Simulation summary

AM05 predicts that Mg3Pd2Au4Zn3 (space group Imm2) (remark: doubtful: it includes the strain energy of another functional's geometry) has an energy of mixing from MgPd2Zn and MgAu2Zn in the I4/mmm structure of 5.584 meV/atom.